Computed values

a-SiCN:H (39 at.% H, Si36N22C28H54), reaction Si-CH3 + H2 → Si-H + CH4 of one molecule with one Si-CH3 bond, one typical bond, r = 1.87 Å, θ(Si–C–X) = 107°/111°/115°, nearest neighbors of attacked Si: 2 N and 2 C, of leaving C: 3 H and 1 Si; PBE0-D3(BJ) on r2SCAN+rVV10 geometries (remark: not checked against measurements; the glass is a bond-switching model); energy of the molecule beside the bond before it reacts (relative to the free gas and the empty glass): -0.13 eV